First-principles data

OH-covered amorphous SiO<sub>2</sub> (4.1 nm⁻²), etch step (*O)2SiF2 + HF(g) → (*O)SiF3 + *OH (HF breaking the Si-O back bond), initial Si site coordination: 2 F at 1.58/1.58 Å + 2 O at 1.59/1.61 Å, A<sub>cell</sub> = 1.45 nm²; ωB97M-V//r²SCAN+rVV10 (remark: r2SCAN+rVV10 missed its lab check on barriers; one patch of a glass that a learned potential made; one site of one small amorphous model; the surface is metastable, as it has a lower form); activation energy E<sub>a</sub>, referenced to the adsorbed state: 1.13 eV